Calculated properties

Hf1 Pd1 Zn2 (P4/mmm) by SevenNet-0 (machine-learned potential) -> ΔE$_{f}$ -0.42 eV/atom